We ran RPBE+D3 on LaLi₂In (Fm3̄m, no. 225) (at p = 2 GPa) and found that its volume is 21.8 Å3/atom.

We ran DFT (r2SCAN) on Al₄Ta₃C₆ (R3̄m, no. 166) and found that its E_f is -0.43 eV per atom.

When MnRu3B2C2 (P-6m2) is calculated with DFT (LDA) (remark: doubtful), the electronic density of states near the Fermi level (within about 0.2 eV) is 0.845 states/eV per atom, the spin polarization ratio near the Fermi energy is -3.21 % and the largest atomic spin magnetic moment is 0.128 μ_B.

When NbSi₂ (Fm3̄m, no. 225) is calculated with DFT-PBEsol, the E_f is 0.32 eV per atom. In experiments on NbSi2 (P6222), the formation enthalpy is -32.1 kcal/mol (298 K).